HSE06 (relaxed in HSE06) gives F on O's site in amorphous In-Ga-Zn oxide (In:Ga:Zn = 3:1:1) (Fermi level at the conduction band minimum, against ½F2 and ½O2) (remark: a learned potential made the glass; not checked against measurements; the sites that gave a value needn't be typical; some sites trap no further electrons; some of its traps are shallow in r2SCAN, and may ionise in a larger cell) a standard deviation over sites of the formation energy (charge -1) of 0.65 eV.
HSE06 (relaxed in HSE06) gives an O vacancy binding two H atoms in amorphous In-Ga-Zn-O (In:Ga:Zn = 10:1:1) (EF at the CBM, chemical potentials referenced to ½O₂ and ½H₂) (remark: a learned potential made the glass; not checked against measurements) a standard deviation over sites of the formation energy (charge +2) of 0.47 eV and a standard deviation over sites of the formation energy (charge 0) of 0.38 eV.
HSE06 gives H at an interstitial site in amorphous In-Ga-Zn oxide (In:Ga:Zn = 2:1:1 at. ratio) (EF at the CBM, referenced to ½H₂) (remark: a learned potential made the glass; not checked against measurements; some of its traps are shallow in r2SCAN, and may ionise in a larger cell) a standard deviation over sites of the formation energy (charge -1) of 0.44 eV.
DD-PBE0 predicts that oxygen vacancy in amorphous mixed In–Zn oxide, metal ratio In:Zn = 5:1 (EF at the CBM, referenced to ½O₂) (remark: a learned potential made the glass; not checked against measurements; some of its traps are shallow in r2SCAN, and may ionise in a larger cell) has a standard deviation over sites of the formation energy (charge 0) of 0.54 eV.